DFT results

formula; case; method; remark; result
H_i in the interfacial region of HfSiO4 on Si(001); 0.6 Å into the Si from interface 1, the upper (001) face of Si against HfSiO4, bonded to 1 O at charge +1, bonded to 2 Hf at charge -1; HSE06 hybrid DFT; "one site in one model; a metastable level; its depth differs with its charge; this method missed its lab check"; "0/-1 CTL with respect to the VBM of Si 0.35 eV; distance of the (0/-1) trap level below EC of Si 0.77 eV; (0/-1) charge transition level above the VBM of amorphous HfSiO4 3.12 eV; depth of the (0/-1) defect level below the conduction band edge of amorphous HfSiO4 2.78 eV"
vacant Si site near the boundary between Al2O3 and a Si(001) substrate; 8.6 Å into the Si from interface 2, the lower (001) face of Si against Al2O3, at a site bonded to 4 Si; r2SCAN meta-GGA; "one site in one model; one charge is only metastable; a nearby site is lower; a lower state of another sort isn't counted; not converged with the cell's size; the same calculation in HSE06 missed its lab check"; "-1/-2 CTL with respect to the VBM of Si 0.85 eV; -2/-3 CTL with respect to the VBM of Si 0.81 eV"
O_i in the interfacial region of Si4O5N2 on Si(001); in a-Si4O5N2, 2.7 Å from interface 1, nearest neighbours 1 N + 1 Si (q = 0) and 2 Si (q = -2); r2SCAN meta-GGA; "one site in one model; one charge is only metastable; not converged with the cell's size; the same calculation in HSE06 missed its lab check"; 0/-1 CTL with respect to the VBM of Si -0.09 eV
substitutional P on the Si sublattice with added H, close to the interface of SiO2 on Si(001) (model 3); 3.4 Å deep in Si, measured from interface 1; r2SCAN meta-GGA; "one site in one model; one charge is only metastable; the same calculation in HSE06 missed its lab check"; +1/0 CTL with respect to the VBM of Si -0.09 eV
P on the Si site near the interface of HfO2 on Si(001); at a depth of 0.4 Å in Si, measured from interface 1 between its upper (001) face and HfO2; r2SCAN meta-GGA; "one site in one model; one charge is only metastable; includes a wider rearrangement of the stack; the same calculation in HSE06 missed its lab check"; +1/0 CTL with respect to the VBM of Si 1.29 eV
an N vacancy with added O near the interface of Si3N4 on Si(001); 2.1 Å into the amorphous Si3N4 from interface 1; HISS; "one site in one model; includes a wider rearrangement of the stack; the defect moves or rebonds away from this site; the same calculation in HSE06 missed its lab check"; +1/-1 CTL with respect to the VBM of Si 0.72 eV
H_i in the interfacial region of Si2N2O on Si(001); amorphous Si2N2O layer, 4.5 Å away from interface 2, bonded to 1 nitrogen atom(s) when the charge is +1 and 1 when it is -1; HISS; "one site in one model; one charge is only metastable; its rebonding leaves an atom further out short of a bond; the H stays a proton, with its electrons on the stack's own atoms; its depth differs with its charge; the same calculation in HSE06 missed its lab check"; "+1/-1 CTL with respect to the VBM of Si 1.92 eV; 0/-1 CTL with respect to the VBM of Si -0.46 eV"
interstitial H near the interface of Hf0.5Zr0.5O2/SiO2 on Si(001); 0.7 Å into the amorphous SiO2 from interface 2, the first interface of SiO2 with Hf0.5Zr0.5O2, bonded to 1 O at charge +1, bonded to 1 Hf at charge -1; r2SCAN meta-GGA; "one site in one model; its depth differs with its charge; the same calculation in HSE06 missed its lab check"; +1/-1 CTL with respect to the VBM of Si 0.26 eV